Computed values

Formula	System	Functional	Remark	Result
HfO2(001) (monoclinic, clean surface)	C atom (bonded to 2 H, C and S) of intact adsorbed EtSH, coverage 0.95 per nm²	HSE06 ΔSCF on r²SCAN+rVV10 geometries	not checked against measurements; the surface is metastable, as it has a lower form; at best metastable, as a reacted form is lower	core-level C 1s binding-energy shift (relative to C bonded to 2 H, C and S in gaseous EtSH) -0.48 eV
(2×2)-O/Ru(0001) (0.25 ML, hcp hollow)	C atom (bonded to 3 H and C; 2.4 Å above the adsorbate-free surface's top heavy atom) of intact adsorbed Si(OEt)4, coverage 0.99 per nm²	RPBE ΔSCF on r²SCAN+rVV10 geometries	not checked against measurements; the hole is probably overscreened in this small cell	core-level C 1s binding-energy shift (relative to C bonded to 3 H and C in gaseous Si(OEt)4, after adding the adsorbate-free surface's work function) -0.47 eV
amorphous SiO2 with a surface Si-CH3 density of 4.1 nm⁻²	C atom (in C5H2F6O2; bonded to O and 2 C, and to C of the surface) of reacted hexafluoroacetylacetone (enol) (turned into C6H5F6O2 (with CH3 from the slab, on Si)), coverage 0.69 per nm²	HSE06 ΔSCF on r²SCAN+rVV10 geometries	not checked against measurements; one small patch, and a learned potential made the glass; other products may be lower	chemical shift in C 1s binding energy against C bonded to O and 2 C in gaseous 1,1,1,5,5,5-hexafluoro-2,4-pentanedione (bonds of 1.23, 1.43 and 1.54 Å to heavy atoms) -1.65 eV
hydroxyl-terminated α-Al2O3(0001) at a bridging OH coverage of 15.3 nm⁻²	C atom (in C10H24MoN3; bonded to 3 H and C; one of 6 alike) of the adsorbed product of the step O-H* + Mo(NtBu)2(NMe2)2 → O-Mo(NtBu)2(NMe2)* + HNMe2, coverage 0.73 per nm²	PBEsol ΔSCF on r²SCAN+rVV10 geometries	not checked against measurements; the product may have lower forms	core-level C 1s binding-energy shift (relative to C bonded to 3 H and C in gaseous Mo(NtBu)2(NMe2)2) -0.61 eV